{"compound": "Ru3Ga", "space_group": "P63/mmc", "method": "SevenNet-l3i5 (machine-learned potential)", "bulk modulus [GPa]": 254}
{"compound": "HfGeO4", "space_group": "P2/c", "method": "PBE", "bulk modulus [GPa]": 170, "observed": "HfGeO4 (I41/a): bulk modulus = 242 GPa"}
{"compound": "Al5GaAs4Sb2", "space_group": "Cm", "method": "PET-OMat-S (machine-learned potential)", "bulk modulus [GPa]": 59}
{"compound": "Co2Ni", "space_group": "P-3m1", "method": "MEAM (force field)", "bulk modulus [GPa]": 207}